First-principles data

Crystal & Case & Method & Remark & e²Qq/h (¹⁴N) [MHz] & Local spin population from Voronoi analysis [electrons] \\
\hline
wurtzite AlN & Hf$_\text{Al}$–V$_\text{Al}$, charge +1, spin 3/2, about Cs symmetry, nucleus: N with 2 Al at 1.84 Å and 1 Hf at 1.96 Å, 3.27 Å from the atom with the most spin & r2SCAN on HSE06 geometries & the ground state is unsure & -1.66 & 0.191 \\